Relaxed structures from a DFT study of S on W's site at the ⟨100⟩ edge dislocation in W (Im-3m)

They can include metastable forms and reference structures, such as a clean host or a free molecule. Learned potentials proposed many of the starting structures, and made any amorphous part.

The defect in the dipole's cell (SW587), relaxed in PBEsol with the first 372 atoms held:
588
Lattice="33.445 0 0 0.0809 31.2054 2.2307 0 0 8.9226" pbc="T T T"
W 15.821 0.064 2.232
W 24.232 1.835 2.231
W 20.968 1.888 2.232
W 27.504 1.912 2.231
W 30.802 2.045 2.232
W 17.658 2.068 2.232
W 0.664 2.185 2.232
W 14.274 2.309 2.232
W 10.779 2.627 2.232
W 22.636 4.068 2.231
W 25.859 4.076 2.231
W 19.402 4.161 2.232
W 29.096 4.163 2.231
W 16.137 4.323 2.232
W 32.348 4.284 2.231
W 2.171 4.414 2.232
W 12.809 4.541 2.233
W 5.481 4.56 2.232
W 8.957 4.834 2.232
W 21.084 6.326 2.231
W 24.266 6.288 2.231
W 27.449 6.329 2.231
W 17.896 6.437 2.232
W 30.641 6.422 2.231
W 0.392 6.541 2.232
W 14.69 6.59 2.232
W 3.595 6.667 2.232
W 11.393 6.681 2.233
W 6.807 6.814 2.232
W 22.718 8.534 2.231
W 25.854 8.534 2.232
W 19.59 8.608 2.232
W 28.993 8.598 2.231
W 16.487 8.743 2.232
W 32.126 8.707 2.232
W 1.792 8.837 2.232
W 13.454 8.913 2.232
W 4.85 8.987 2.232
W 7.802 9.185 2.233
W 10.563 9.183 2.232
W 21.205 10.814 2.231
W 24.3 10.77 2.231
W 27.401 10.803 2.231
W 18.135 10.932 2.232
W 30.495 10.9 2.231
W 0.12 11.032 2.232
W 15.109 11.109 2.232
W 3.159 11.185 2.232
W 12.132 11.34 2.232
W 6.156 11.366 2.233
W 9.147 11.52 2.232
W 22.769 13.034 2.231
W 25.846 13.027 2.231
W 19.71 13.134 2.232
W 28.918 13.105 2.231
W 31.969 13.237 2.232
W 16.683 13.304 2.232
W 13.679 13.516 2.232
W 21.245 15.331 2.231
W 24.306 15.262 2.231
W 27.367 15.314 2.231
W 30.408 15.446 2.232
W 18.22 15.505 2.232
W 15.21 15.702 2.232
W 22.773 17.513 2.232
W 25.827 17.508 2.231
W 28.854 17.647 2.232
W 19.751 17.691 2.232
W 16.747 17.902 2.232
W 24.283 19.686 2.232
W 27.274 19.84 2.231
W 21.297 19.866 2.232
W 18.321 20.097 2.232
W 22.867 22.024 2.232
W 25.628 22.022 2.231
W 19.975 22.294 2.232
W 26.622 24.393 2.232
W 22.036 24.525 2.231
W 18.74 24.617 2.232
W 24.471 26.372 2.232
W 27.949 26.646 2.232
W 20.621 26.665 2.232
W 17.293 26.883 2.232
W 22.651 28.58 2.232
W 26.033 28.667 2.232
W 19.156 28.898 2.232
W 29.43 28.874 2.232
W 15.771 29.138 2.232
W 24.314 30.817 2.231
W 21.004 30.885 2.232
W 27.634 30.936 2.232
W 17.608 31.142 2.232
W 30.98 31.095 2.232
W 14.101 0.205 4.463
W 22.601 1.844 4.462
W 25.863 1.861 4.462
W 19.317 1.969 4.462
W 29.15 1.976 4.462
W 32.454 2.115 4.462
W 15.971 2.182 4.463
W 2.324 2.257 4.463
W 12.457 2.529 4.462
W 9.075 2.605 4.463
W 21.022 4.102 4.462
W 24.245 4.059 4.462
W 27.475 4.113 4.462
W 17.77 4.238 4.462
W 30.719 4.221 4.462
W 0.532 4.348 4.462
W 14.488 4.428 4.463
W 3.808 4.481 4.462
W 7.179 4.674 4.463
W 10.594 4.912 4.462
W 22.674 6.297 4.462
W 25.855 6.3 4.462
W 19.489 6.374 4.462
W 29.042 6.37 4.462
W 16.29 6.512 4.463
W 32.237 6.48 4.462
W 1.988 6.603 4.462
W 5.187 6.731 4.463
W 13.061 6.655 4.463
W 8.479 6.904 4.462
W 24.284 8.525 4.462
W 21.151 8.563 4.462
W 27.423 8.559 4.462
W 30.56 8.65 4.462
W 18.032 8.67 4.462
W 0.24 8.77 4.463
W 14.951 8.826 4.463
W 3.329 8.908 4.463
W 11.968 9.009 4.462
W 6.335 9.067 4.464
W 9.197 9.36 4.463
W 22.75 10.782 4.462
W 25.85 10.777 4.462
W 28.95 10.845 4.462
W 19.666 10.865 4.462
W 16.614 11.014 4.463
W 32.033 10.962 4.462
W 1.644 11.107 4.463
W 13.614 11.212 4.463
W 4.661 11.273 4.463
W 7.637 11.475 4.463
W 10.658 11.481 4.463
W 24.307 13.019 4.462
W 21.236 13.073 4.462
W 27.384 13.057 4.462
W 18.192 13.211 4.462
W 30.446 13.166 4.462
W 0.043 13.313 4.463
W 15.179 13.408 4.463
W 12.176 13.619 4.463
W 22.773 15.28 4.462
W 25.84 15.273 4.462
W 19.729 15.409 4.462
W 28.889 15.375 4.462
W 16.715 15.603 4.463
W 24.299 17.484 4.462
W 21.254 17.587 4.462
W 27.344 17.567 4.462
W 18.251 17.799 4.463
W 22.772 19.725 4.462
W 25.793 19.731 4.462
W 28.769 19.934 4.463
W 19.815 19.994 4.463
W 16.815 20.193 4.462
W 24.233 21.846 4.462
W 27.095 22.14 4.462
W 21.462 22.197 4.463
W 18.479 22.38 4.463
W 24.951 24.303 4.463
W 28.242 24.476 4.462
W 20.368 24.551 4.462
W 17.139 24.695 4.463
W 22.834 26.295 4.463
W 26.25 26.533 4.463
W 18.942 26.778 4.462
W 24.354 28.601 4.462
W 20.972 28.678 4.463
W 27.746 28.783 4.462
W 17.459 29.025 4.463
W 22.663 30.819 4.462
W 25.969 30.86 4.463
W 19.329 31.001 4.462
W 29.31 31.017 4.463
W 15.821 0.064 6.694
W 24.232 1.835 6.693
W 20.968 1.888 6.693
W 27.504 1.912 6.693
W 30.802 2.045 6.693
W 17.658 2.068 6.693
W 0.664 2.185 6.693
W 14.274 2.309 6.694
W 10.779 2.627 6.694
W 22.636 4.068 6.693
W 25.859 4.076 6.693
W 19.402 4.161 6.693
W 29.096 4.163 6.693
W 16.137 4.323 6.693
W 32.348 4.284 6.693
W 2.171 4.414 6.693
W 12.809 4.541 6.694
W 5.481 4.56 6.694
W 8.957 4.834 6.694
W 21.084 6.326 6.693
W 24.266 6.288 6.693
W 27.449 6.329 6.693
W 17.896 6.437 6.693
W 30.641 6.422 6.693
W 0.392 6.541 6.693
W 14.69 6.59 6.693
W 3.595 6.667 6.693
W 11.393 6.681 6.694
W 6.807 6.814 6.693
W 22.718 8.534 6.693
W 25.854 8.534 6.693
W 19.59 8.608 6.693
W 28.993 8.598 6.693
W 16.487 8.743 6.693
W 32.126 8.707 6.693
W 1.792 8.837 6.693
W 13.454 8.913 6.693
W 4.85 8.987 6.694
W 7.802 9.185 6.694
W 10.563 9.183 6.694
W 21.205 10.814 6.693
W 24.3 10.77 6.692
W 27.401 10.803 6.693
W 18.135 10.932 6.693
W 30.495 10.9 6.693
W 0.12 11.032 6.693
W 15.109 11.109 6.693
W 3.159 11.185 6.693
W 12.132 11.34 6.693
W 6.156 11.366 6.694
W 9.147 11.52 6.694
W 22.769 13.034 6.693
W 25.846 13.027 6.693
W 19.71 13.134 6.693
W 28.918 13.105 6.693
W 31.969 13.237 6.693
W 16.683 13.304 6.693
W 13.679 13.516 6.694
W 21.245 15.331 6.693
W 24.306 15.262 6.693
W 27.367 15.314 6.692
W 30.408 15.446 6.693
W 18.22 15.505 6.693
W 15.21 15.702 6.693
W 22.773 17.513 6.693
W 25.827 17.508 6.693
W 28.854 17.647 6.693
W 19.751 17.691 6.693
W 16.747 17.902 6.693
W 24.283 19.686 6.693
W 27.274 19.84 6.693
W 21.297 19.866 6.693
W 18.321 20.097 6.693
W 22.867 22.024 6.693
W 25.628 22.022 6.692
W 19.975 22.294 6.693
W 26.622 24.393 6.693
W 22.036 24.525 6.692
W 18.74 24.617 6.693
W 24.471 26.372 6.693
W 27.949 26.646 6.693
W 20.621 26.665 6.693
W 17.293 26.883 6.693
W 22.651 28.58 6.693
W 26.033 28.667 6.693
W 19.156 28.898 6.693
W 29.43 28.874 6.694
W 15.771 29.138 6.694
W 24.314 30.817 6.693
W 21.004 30.885 6.693
W 27.634 30.936 6.693
W 17.608 31.142 6.693
W 30.98 31.095 6.693
W 14.101 0.205 8.925
W 22.601 1.844 8.924
W 25.863 1.861 8.924
W 19.317 1.969 8.924
W 29.15 1.976 8.924
W 32.454 2.115 8.924
W 15.971 2.182 8.924
W 2.324 2.257 8.924
W 12.457 2.529 8.924
W 9.075 2.605 8.925
W 21.022 4.102 8.924
W 24.245 4.059 8.924
W 27.475 4.113 8.924
W 17.77 4.238 8.924
W 30.719 4.221 8.924
W 0.532 4.348 8.924
W 14.488 4.428 8.925
W 3.808 4.481 8.924
W 7.179 4.674 8.924
W 10.594 4.912 8.924
W 22.674 6.297 8.924
W 25.855 6.3 8.924
W 19.489 6.374 8.924
W 29.042 6.37 8.923
W 16.29 6.512 8.924
W 32.237 6.48 8.924
W 1.988 6.603 8.924
W 5.187 6.731 8.925
W 13.061 6.655 8.925
W 8.479 6.904 8.924
W 24.284 8.525 8.924
W 21.151 8.563 8.924
W 27.423 8.559 8.924
W 30.56 8.65 8.924
W 18.032 8.67 8.924
W 0.24 8.77 8.924
W 14.951 8.826 8.924
W 3.329 8.908 8.924
W 11.968 9.009 8.924
W 6.335 9.067 8.925
W 9.196 9.36 8.925
W 22.75 10.782 8.924
W 25.85 10.777 8.924
W 28.95 10.845 8.924
W 19.666 10.865 8.924
W 16.614 11.014 8.925
W 32.033 10.962 8.924
W 1.644 11.107 8.925
W 13.614 11.212 8.924
W 4.661 11.273 8.925
W 7.637 11.475 8.925
W 10.658 11.481 8.925
W 24.307 13.019 8.924
W 21.236 13.073 8.924
W 27.384 13.057 8.924
W 18.192 13.211 8.924
W 30.446 13.166 8.924
W 0.043 13.313 8.925
W 15.179 13.408 8.924
W 12.176 13.619 8.925
W 22.773 15.28 8.924
W 25.84 15.273 8.924
W 19.729 15.409 8.924
W 28.889 15.375 8.924
W 16.715 15.603 8.924
W 24.299 17.484 8.923
W 21.254 17.587 8.923
W 27.344 17.567 8.923
W 18.251 17.799 8.923
W 22.772 19.725 8.923
W 25.793 19.731 8.923
W 28.769 19.934 8.923
W 19.815 19.994 8.923
W 16.815 20.193 8.923
W 24.233 21.846 8.923
W 27.095 22.14 8.923
W 21.462 22.197 8.924
W 18.479 22.38 8.923
W 24.951 24.303 8.924
W 28.242 24.476 8.923
W 20.368 24.551 8.923
W 17.139 24.695 8.923
W 22.834 26.295 8.924
W 26.25 26.533 8.923
W 18.942 26.778 8.923
W 24.354 28.601 8.923
W 20.972 28.678 8.924
W 27.746 28.783 8.923
W 17.459 29.025 8.923
W 22.663 30.819 8.923
W 25.969 30.86 8.923
W 19.329 31.001 8.923
W 29.31 31.017 8.923
W 2.449 0.111 2.232
W 5.795 0.268 2.233
W 12.426 0.321 2.232
W 9.116 0.389 2.233
W 3.999 2.332 2.232
W 7.396 2.539 2.232
W 1.558 13.392 2.232
W 4.576 13.559 2.233
W 7.604 13.698 2.233
W 10.656 13.694 2.232
W 33.437 15.604 2.232
W 3.021 15.762 2.236
W 6.063 15.891 2.231
W 9.125 15.948 2.236
W 12.183 15.877 2.232
W 31.873 17.814 2.232
W 1.461 17.972 2.232
W 4.51 18.09 2.226
W 13.718 18.073 2.231
W 7.584 18.172 2.226
W 10.657 18.177 2.232
W 30.271 20.022 2.231
W 33.311 20.174 2.232
W 2.941 20.312 2.235
W 15.293 20.276 2.231
W 6.023 20.361 2.221
W 9.12 20.445 2.235
W 12.221 20.393 2.231
W 28.58 22.219 2.232
W 31.641 22.369 2.233
W 1.307 22.497 2.231
W 16.943 22.464 2.231
W 13.836 22.598 2.231
W 7.561 22.675 2.246
W 10.709 22.672 2.227
W 29.836 24.54 2.232
W 33.041 24.665 2.233
W 2.795 24.772 2.237
W 15.532 24.769 2.231
W 5.98 24.916 2.195
W 9.162 24.912 2.232
W 12.344 24.88 2.232
W 31.261 26.792 2.232
W 1.085 26.919 2.234
W 4.33 27.049 2.235
W 14.026 27.045 2.232
W 7.576 27.137 2.235
W 10.793 27.137 2.232
W 32.767 29.021 2.232
W 2.627 29.159 2.235
W 5.925 29.295 2.233
W 12.461 29.318 2.232
W 9.198 29.37 2.234
W 4.458 22.606 2.253
S 6.055 22.944 4.218
W 0.782 0.036 4.463
W 4.118 0.188 4.463
W 7.46 0.345 4.463
W 10.767 0.389 4.463
W 5.683 2.423 4.463
W 3.068 13.475 4.463
W 6.086 13.642 4.463
W 9.13 13.724 4.463
W 31.923 15.524 4.463
W 1.507 15.683 4.463
W 4.541 15.835 4.463
W 13.7 15.798 4.463
W 7.588 15.939 4.463
W 10.655 15.928 4.463
W 30.363 17.733 4.462
W 33.391 17.893 4.463
W 15.236 17.997 4.462
W 2.992 18.054 4.462
W 12.187 18.133 4.462
W 6.044 18.156 4.463
W 9.109 18.208 4.461
W 31.785 20.101 4.462
W 1.389 20.238 4.463
W 13.762 20.342 4.462
W 4.476 20.356 4.457
W 7.569 20.444 4.455
W 10.685 20.421 4.462
W 30.103 22.299 4.463
W 33.196 22.437 4.462
W 2.847 22.535 4.477
W 15.396 22.537 4.463
W 12.273 22.644 4.461
W 9.178 22.669 4.475
W 31.445 24.603 4.463
W 1.197 24.727 4.464
W 4.408 24.814 4.466
W 13.937 24.833 4.462
W 7.567 24.895 4.463
W 10.755 24.914 4.462
W 29.622 26.726 4.463
W 32.904 26.857 4.463
W 2.718 26.976 4.464
W 15.659 26.968 4.462
W 5.956 27.088 4.467
W 9.185 27.146 4.463
W 12.404 27.105 4.463
W 31.106 28.95 4.463
W 0.976 29.09 4.464
W 4.28 29.228 4.464
W 14.113 29.238 4.463
W 7.565 29.345 4.464
W 10.829 29.364 4.463
W 32.648 31.169 4.463
W 2.45 0.11 6.694
W 5.795 0.27 6.694
W 12.425 0.321 6.694
W 9.115 0.389 6.694
W 3.999 2.332 6.693
W 7.397 2.539 6.694
W 1.558 13.392 6.694
W 4.576 13.56 6.692
W 7.603 13.699 6.693
W 10.656 13.694 6.694
W 33.437 15.604 6.694
W 3.021 15.764 6.69
W 6.063 15.892 6.694
W 9.124 15.95 6.689
W 12.183 15.876 6.693
W 31.873 17.814 6.693
W 1.462 17.973 6.694
W 4.512 18.099 6.698
W 13.717 18.073 6.692
W 7.581 18.18 6.696
W 10.655 18.179 6.693
W 30.271 20.022 6.694
W 33.311 20.175 6.694
W 2.941 20.311 6.692
W 15.293 20.275 6.693
W 6.024 20.401 6.692
W 9.118 20.445 6.688
W 12.222 20.394 6.693
W 28.579 22.22 6.693
W 31.638 22.369 6.694
W 1.297 22.498 6.697
W 16.943 22.464 6.693
W 4.438 22.612 6.691
W 13.839 22.598 6.692
W 7.567 22.682 6.681
W 10.718 22.673 6.695
W 29.835 24.54 6.694
W 33.041 24.664 6.695
W 2.798 24.774 6.694
W 15.532 24.769 6.693
W 5.978 24.89 6.735
W 9.157 24.913 6.692
W 12.344 24.88 6.693
W 31.26 26.792 6.693
W 1.086 26.917 6.695
W 4.331 27.045 6.693
W 14.027 27.045 6.693
W 7.575 27.133 6.691
W 10.793 27.136 6.694
W 32.766 29.021 6.694
W 2.628 29.158 6.692
W 5.925 29.296 6.694
W 12.461 29.318 6.693
W 9.198 29.369 6.692
W 0.781 0.037 8.924
W 4.118 0.189 8.925
W 7.461 0.346 8.924
W 10.768 0.389 8.925
W 5.683 2.423 8.925
W 3.068 13.476 8.924
W 6.086 13.639 8.924
W 9.13 13.725 8.924
W 31.923 15.524 8.924
W 1.507 15.683 8.924
W 4.54 15.83 8.923
W 13.699 15.798 8.924
W 7.59 15.934 8.923
W 10.656 15.928 8.923
W 30.362 17.732 8.924
W 33.389 17.896 8.924
W 2.983 18.039 8.924
W 15.237 17.996 8.924
W 12.19 18.136 8.923
W 6.045 18.154 8.92
W 9.122 18.189 8.923
W 31.787 20.101 8.924
W 1.402 20.245 8.925
W 13.761 20.343 8.924
W 4.478 20.357 8.924
W 7.579 20.429 8.923
W 10.671 20.426 8.922
W 30.103 22.299 8.924
W 33.199 22.436 8.926
W 15.396 22.537 8.923
W 2.889 22.555 8.918
W 6.005 22.642 8.924
W 12.27 22.644 8.925
W 9.128 22.681 8.911
W 31.444 24.603 8.925
W 1.199 24.723 8.926
W 4.382 24.842 8.93
W 13.939 24.833 8.923
W 7.581 24.912 8.928
W 10.752 24.908 8.923
W 29.622 26.726 8.924
W 32.902 26.855 8.925
W 2.71 26.984 8.926
W 15.659 26.969 8.924
W 5.956 27.092 8.924
W 9.186 27.148 8.925
W 12.405 27.102 8.924
W 31.106 28.949 8.924
W 0.975 29.091 8.924
W 4.281 29.228 8.924
W 14.112 29.237 8.924
W 7.566 29.343 8.924
W 10.829 29.364 8.924
W 32.648 31.17 8.924
